Computed values

| Formula | Space group | Theory | Result |
|---|---|---|---|
| Sr3Ca3Ag4 | Amm2 | DFT (r2SCAN) | lightness (L*) 85; redness (a*) 2; color parameter b* 3; C* value in CIELAB color space 3 |
| Zr₆In₂S | Fm3̄m, cubic | DFT (r2SCAN) | mean atomic volume 22 Å^3/atom |